magnesium titanium oxide (Mg6TiO8) [#225] | r2SCAN+rVV10 | formation energy -3.1 eV/atom
hafnium zirconium nitride (HfZr3N4) [#166] | GGA-PBEsol | volume 12 Å³/atom
radium calcium chromium fluoride (RaCaCrF7) [#14], (12-1) surface plane, spin-paired calculation | r2SCAN+U | surface energy 0.4 J/m2
intermetallic TiFe7 [#229] | r²SCAN | volume 12 Å³/atom
niobium molybdenum boride (Nb2MoB2) [#127] | anisotropic Eliashberg theory in r2SCAN | superconducting temperature by anisotropic Eliashberg theory in r2SCAN, with any correction for spin-orbit coupling 0.0 K
wurtzite-stannite Cu2ZnSnS4, temperature: 600, bands: hse06, carriers: holes, doping: 19 | strained cells' levels (r2SCAN, without spin-orbit coupling) | holes' deformation potential 1.9 eV
intermetallic Mg5Cd2In5 [#12] | r²SCAN | volume 23 Å³/atom
scandium cobalt silicide (Sc2Co3Si5) [#72] | r²SCAN | ratio of the second-greatest to the greatest of the three principal plasma energies 0.94 | share of sunlight that a flat surface absorbs 50 % | transmittance of daylight through a film 200 nm thick 0.00 % | plasmonic quality −ε1/ε2 at 555 nm 0.00 | reflectance at 555 nm 45 % | contrast of the reflectance between polarisations at 555 nm 10 points
strontium zirconium selenide (SrZrSe3) [#62] | r²SCAN | lattice thermal conductivity along a at 300 K by the Boltzmann equation in r2SCAN 0.98 W/(m K) | lattice thermal conductivity along b at 300 K by the Boltzmann equation in r2SCAN 2.48 W/(m K) | lattice thermal conductivity along c at 300 K by the Boltzmann equation in r2SCAN 0.84 W/(m K) | free path beyond which half of the heat is carried at 300 K by the Boltzmann equation in r2SCAN 8.0 nm | mean lattice thermal conductivity with one isotope of each element at 300 K by the Boltzmann equation in r2SCAN 1.45 W/(m K) | share of the heat-carrying phonons' scattering that is by four-phonon collisions at 300 K by the Boltzmann equation in r2SCAN 10.2 %
silver bismuth telluride (Ag3BiTe4) [#12] | HSE06 | computed band gap 0.0 eV
BaMn2O(PO4)2 [#5] | Boltzmann equation in r2SCAN+U | share of the lattice thermal conductivity that is tunnelling between modes at 300 K by the Boltzmann equation in r2SCAN+U 10.17 % | mean width of the phonons, as a share of their frequency, at 300 K by the Boltzmann equation in r2SCAN+U 2.29 %
CaRu2SiC [#63] | r²SCAN | volume 15 Å³/atom
Be2TeSe [#122] | HSE06+D3 | computed least direct gap 2.82 eV | computed band gap with spin-orbit coupling 2.60 eV | density 4.99 g/cm³ | energy above competing phases 25 meV/atom
AgBF4 [Pnma] | HSE06 | computed least direct gap 5.35 eV
magnesium telluride (MgTe) [#216] | strained cells' levels (r2SCAN, without spin-orbit coupling) | electrons' deformation potential 3.1 eV
actinium gallium nitride (AcGaN) [#166] | r²SCAN | shear modulus 43 GPa | Young's modulus 111 GPa
Li3ZnNb4O12 [P1] | r²SCAN | formation energy -2.7 eV/atom
hafnium palladium carbide (Hf4PdC3) [#166] | r2SCAN+rVV10 | density 12.69 g/cm³ | energy above competing phases 59 meV/atom | cohesive energy 7.77 eV/atom | states at Fermi level 0.36 per eV per atom
intermetallic Cs3Cd7 [#65] | r²SCAN | magnetic moment 0.0 μB/atom
Zn3Te2Se [#44], temperature: 300 | derived from AMSET without the carriers' screening of phonons (r2SCAN's bands fitted to HSE06's, with spin-orbit coupling), and from the phonons' Boltzmann equation (r2SCAN+rVV10) | peak figure of merit with holes at 900 K for the lattice scaled from 300 K 0.358
ZnIn2SnP4 [I-42m] | a model fitted to full electron-phonon transport (PBEsol, on bands fitted to HSE06's, with spin-orbit coupling) | best power factor with holes, as a mean over directions, by a model fitted to full matrix elements 27 μW/(cm K²)
Cu2CdGeTe4 [#121] | Meep, on r2SCAN+rVV10 with the gap of HSE06 | wire-grid extinction ratio at 365 nm 22.8 dB | wire-grid transmittance at 365 nm 68 %
Ca2ZnSe2S [#36] | HSE06 | formation energy -1.7 eV/atom
Hf8C3N2 [#12] | r²SCAN | ratio of the second-greatest to the greatest of the three principal plasma energies 0.86 | share of sunlight that a flat surface absorbs 48 % | transmittance of daylight through a film 200 nm thick 0.00 % | plasmonic quality −ε1/ε2 at 555 nm 0.00 | reflectance at 555 nm 49 % | contrast of the reflectance between polarisations at 555 nm 2 points
neodymium iridium silicide (NdIrSi3) [#107] | r²SCAN | width of the hyperbolic range of photon energy 0.00 eV | chroma C* 2 | lightness L* 78 | redness a* 1 | yellowness b* 2 | least plasma energy over polarisations 3.93 eV
Zn3(AsO4)2 [P21/c] | the Bethe-Salpeter equation for an X-ray absorption spectrum (on r2SCAN's bands) (remark: at one of O's 8 sites) | cross-section at the first peak of the O K edge by the Bethe-Salpeter equation 1.58 Mb
scandium bismuth selenide (Sc2BiSe) [#166] | r²SCAN | volume 24 Å³/atom
LiPrIn2 [Cmcm] | r2SCAN+rVV10 | volume 25 Å³/atom
calcium tin iodide (CaSnI4) [#12] | strained cells' stresses (r2SCAN+rVV10) | longitudinal modulus, as AMSET was given it 25 GPa
intermetallic Y2InSn3 [#38], spin-orbit: if heavy | the Boltzmann equation for a metal (on r2SCAN's electron-phonon coupling, with PBEsol's spin-orbit correction) | phonon-limited resistivity at 300 K in r2SCAN, with any correction for spin-orbit coupling 30.73 μΩ cm | phonon-limited resistivity at 300 K along the best direction 22.01 μΩ cm | ratio of the highest to the lowest resistivity by direction 1.81 | mean free path of electrons at 300 K in r2SCAN, with any correction for spin-orbit coupling 5.9 nm | Drude lifetime of the electrons at 300 K in r2SCAN, with any correction for spin-orbit coupling 7.6 fs | resistivity at 300 K of a square wire 8 nm wide in r2SCAN, with any correction for spin-orbit coupling 36.1 μΩ cm
CdBe3Se4 [R3m] | HSE06 | magnetic moment 0.0 μB/atom
rock-salt GeSe [#225] | r2SCAN+rVV10 | formation energy -0.2 eV/atom [measured: GeSe (Pnma): formation enthalpy -50.3 kJ/mol (298.15 K)]